[GW (G0W0@PBE)] greenockite (cadmium sulphide), at 4 gigapascals: calculated smallest direct gap = 2.087 eV; vs experiment: CdS (greenockite, P63mc) at ambient pressure: band gap = 2.4 eV
[GW (G0W0@PBE)] CuPt-ordered Ga0.5Al0.5As: calculated smallest direct gap = 1.728 eV
[HSEsol] BiSb3Se3Te3 [R3m], -2.25% biaxial strain in the (001) plane: calculated smallest direct gap = 0.298 eV
[PBE] ordered In0.75Ga0.25Se0.75S0.25, 2D form: calculated smallest direct gap = 1.840 eV